Computed values

WC predicts that Ca2PtO4 in Cmmm has an elastic Debye temperature θD of 425.2 K.